Simulation summary

the gas-phase dissociative ionization e⁻ + Pt(MeCp)Me2(NH2) → PtMe2(NH2)⁺ + MeCp + 2 e⁻ by ωB97M-V//ωB97X-D3(BJ) (remark: not checked against measurements) => thermodynamic threshold energy at 0 K 9.94 eV
gas-phase dissociative electron attachment e⁻ + Ru(CO)4(NCMe) → Ru(CO)3(NCMe)⁻ (rearranged) + CO, NCMe: acetonitrile by PBE0-D3(BJ)//ωB97X-D3(BJ) (remark: not checked against measurements) => thermodynamic threshold energy at 0 K 0.10 eV
ion-pair channel of gas-phase W(CO)4(thf) under electron impact, e⁻ + W(CO)4(thf) → W(CO)4⁻ + C4H8O•⁺ + e⁻, thf: tetrahydrofuran by ωB97M-V//ωB97X-D3(BJ) (remark: not checked against measurements) => thermodynamic threshold energy at 0 K 8.92 eV
gas-phase dissociative electron attachment e⁻ + W(CO)5(SMe2) → W(CO)5⁻ + Me2S by PBE0-D3(BJ)//ωB97X-D3(BJ) (remark: not checked against measurements) => thermodynamic threshold energy at 0 K -0.60 eV
gas-phase dissociative ionization e⁻ + SeCl(NHtBu) → Se(NHtBu)⁺ + Cl + 2 e⁻ by B2GP-PLYP-D3(BJ)//ωB97X-D3(BJ) (remark: not checked against measurements) => thermodynamic threshold energy at 0 K 10.14 eV
gas-phase dissociative ionization e⁻ + SnCl(NMe2) → SnCl + NMe2⁺ (rearranged) + 2 e⁻ by PBE0-D3(BJ)//ωB97X-D3(BJ) (remark: not checked against measurements) => thermodynamic threshold energy at 0 K 8.56 eV
gas-phase dissociative electron attachment e⁻ + Sc(OH)(OEt)2 → Sc(OH)(OEt) + OEt⁻ by ωB97M-V//ωB97X-D3(BJ) (remark: not checked against measurements) => thermodynamic threshold energy at 0 K 3.28 eV
the gas-phase dissociative electron attachment e⁻ + Nb(SiMe3)F4 → Nb(SiMe3)F3 + F⁻ by r2SCAN-D4//ωB97X-D3(BJ) (remark: not checked against measurements) => thermodynamic threshold energy at 0 K 2.26 eV
gas-phase dissociative ionization e⁻ + Al(NMe2)3 → Al(NMe2)2 + NMe2⁺ (rearranged) + 2 e⁻ by CCSD(T)//ωB97X-D3(BJ) (remark: not checked against measurements) => thermodynamic threshold energy at 0 K 9.76 eV
gas-phase ion-pair formation e⁻ + TaMeCl4 → TaCl4⁺ + CH3⁻ + e⁻ by CCSD(T)//ωB97X-D3(BJ) (remark: not checked against measurements) => thermodynamic threshold energy at 0 K 9.42 eV
gas-phase dissociative electron attachment e⁻ + BMe2(CH2Ph) → BMe2 + CH2Ph⁻ by PBE0-D3(BJ)//ωB97X-D3(BJ) (remark: not checked against measurements) => thermodynamic threshold energy at 0 K 2.93 eV
gas-phase dissociative electron attachment e⁻ + CuF(hfac) → Cu(hfac) + F⁻, hfac: hexafluoroacetylacetonato by ωB97M-V//ωB97X-D3(BJ) (remark: not checked against measurements) => thermodynamic threshold energy at 0 K 0.30 eV
gas-phase dissociative ionization e⁻ + Y(OH)(OEt)2 → Y(OH)(OEt)⁺ + OEt + 2 e⁻ by CCSD(T)//ωB97X-D3(BJ) (remark: not checked against measurements; a structure keeps a stray imaginary mode) => thermodynamic threshold energy at 0 K 10.39 eV
gas-phase ion-pair formation e⁻ + WO2(NMe2)2 → WO2(NMe2)⁻ + NMe2⁺ (rearranged) + e⁻ by B2GP-PLYP-D3(BJ)//ωB97X-D3(BJ) (remark: not checked against measurements) => thermodynamic threshold energy at 0 K 8.04 eV
the gas-phase ion-pair formation e⁻ + Ti(vinyl)(NMe2)3 → Ti(vinyl)(NMe2)2⁺ + NMe2⁻ + e⁻ by PBE0-D3(BJ)//ωB97X-D3(BJ) (remark: not checked against measurements) => thermodynamic threshold energy at 0 K 8.64 eV
gas-phase dissociative electron attachment e⁻ + Ru(NH2)(hfac)(CO)2 → Ru(NH2)(CO)2⁻ + hfac, hfac: hexafluoroacetylacetonato by r2SCAN-D4//ωB97X-D3(BJ) (remark: not checked against measurements) => thermodynamic threshold energy at 0 K 1.69 eV